- wurtzite AlN with La on 16.7% of the cation sites, (0001) film at +2% biaxial strain, one quasi-random Al40La8N48 cell, lowest unconstrained path found for polarization reversal in 48 formula units: HSE06 on r²SCAN+rVV10 geometries calculated band gap (at the transition state) 3.40 eV
- polar orthorhombic HfO2 with Si substituting for 6.25% of the cations, coherent with the (111) plane of the polar phase at +1% biaxial strain, in its own most stable orientation, one SQS supercell (Hf30Si2O64): LDA (remark: not checked against measurements) calculated band gap (counting any defect levels) 4.25 eV
- rs-Al0.67Sc0.33N doped with 12.5 cat.% Ca and compensated by V_N on 4.17% of the N sites, no applied stress, one SQS realization with cell contents Al26Sc16Ca6N46: LDA (remark: the same calculation in HSE06 missed its lab check) calculated band gap (counting any defect levels) 1.10 eV
- 5-layer stack of WSe2 in AbA CaC AcA CaC AcA stacking, stacking written from the bottom layer up, anion sites capitalized: HSE06 on r²SCAN+rVV10 geometries (remark: not checked against measurements) calculated band gap 1.61 eV
- polar orthorhombic (Pca21) HfO2 with Al on 3.12% of the cation sites, Sc on 3.12% of the cation sites and compensating vacancies on 1.56% of the O sites, stress-free, one quasi-random Hf30AlScO63 cell, lowest unconstrained path found for polarization reversal in 32 formula units: HSE06 on r²SCAN+rVV10 geometries calculated band gap (at the transition state) 5.24 eV
- wurtzite AlN co-doped with Ca (8.33% of cation sites) and Hf (8.33% of cation sites), no applied stress, one quasirandom Al40Ca4Hf4N48 supercell, lowest-energy route found for polarity inversion of 48 f.u., path unconstrained: HSE06 on r²SCAN+rVV10 geometries calculated band gap (at the transition state) 3.90 eV
- 180° domain wall parallel to (21-30) in CdS (wurtzite, P6_3mc), IDB* domain wall, kink-to-kink distance 2½ cells, elementary step carried by the kinks already present: HSE06 on r²SCAN+rVV10 geometries (remark: not checked against measurements; small changes of the gap are unreliable) calculated band gap (of a single domain, on the supercell's k-mesh) 2.18 eV, calculated band gap (with the walls, on the supercell's k-mesh) 2.20 eV, valence band edge relative to a single domain's 0.01 eV, conduction band edge relative to a single domain's 0.03 eV
- zinc blende GaN with Zn on 25% of the cation sites and Zr on 25% of the cation sites, stress-free, one quasi-random Ga24Zn12Zr12N48 cell: HSE06 on r²SCAN+rVV10 geometries (remark: this method missed its lab check) calculated band gap (counting any defect levels) 2.40 eV
- AlN in the flat-layer P6_3/mmc-type hexagonal structure (planarity imposed), 25% of cation sites occupied by Nd, no applied stress, one SQS realization with cell contents Al36Nd12N48: HSE06 on r²SCAN+rVV10 geometries (remark: this method missed its lab check; 4f levels left out) calculated band gap (counting any defect levels) 2.37 eV
- Ti-doped m-ZrO2 (P21/c), 25 cat% Ti, no applied stress, one SQS realization with cell contents Zr24Ti8O64: HSE06 (remark: not checked against measurements) calculated band gap (counting any defect levels) 4.53 eV
- zincblende AlN doped with O on 12.5% of anion sites and compensated by vacancies on 4.17% of cation sites, Al46N42O6 supercell, zero stress: HSE06 on r²SCAN+rVV10 geometries (remark: this method missed its lab check) calculated band gap (counting any defect levels) 3.49 eV
- anatase TiO2 with 1 Al for Ti and 1 Ta for Ti in 8 formula units, lowest arrangement found, stress-free, space group P-42m: HSE06 on r²SCAN+rVV10 geometries (remark: not checked against measurements) calculated band gap 3.69 eV
- cubic rocksalt (B1) Al0.67Sc0.33N doped with silicon on 12.5% of the cation sites, charge-balanced by vacancies on 4.17% of the cation sites, no applied stress, one SQS realization with cell contents Al24Sc16Si6N48: HSE06 on r²SCAN+rVV10 geometries (remark: this method missed its lab check) calculated band gap (counting any defect levels) 2.53 eV
- monoclinic (P21/c) HfO2 with Y on 6.25% of the cation sites and Ta on 6.25% of the cation sites, clamped to the polar phase's (001) plane at -2% biaxial strain, in its own lowest orientation, one quasi-random Hf28Y2Ta2O64 cell: r²SCAN (remark: not checked against measurements) calculated band gap (counting any defect levels) 4.19 eV
- tetragonal Y:ZrO2 (space group P42/nmc) with 6.25% Y on the cation sublattice, 1.56% compensating vacancies on the O sublattice and sequential dopant filling of adjacent cation layers perpendicular to the polar phase's c axis, Zr30Y2O63 supercell, zero stress: PBEsol (remark: not checked against measurements) calculated band gap (counting any defect levels) 3.91 eV
- Al-doped polar orthorhombic Hf0.5Zr0.5O2 (Pca2₁) with Al on 6.25% of cation sites and charge-compensating vacancies on 1.56% of O sites, -1% biaxially strained (001) film, disorder represented by a single Hf15Zr15Al2O63 SQS, concerted polarization flip via Pbcm as the oxygens pass between cations from one side of their plane to the other: HSE06 on r²SCAN+rVV10 geometries calculated band gap (at the transition state) 4.90 eV